Se1 Te5 [C2]
functional: PBEsol+D3(BJ)
remark: doubtful: it relaxed to a cell whose proportions differ from the given one's by over 8%
ΔE_f: -0.01 eV/atom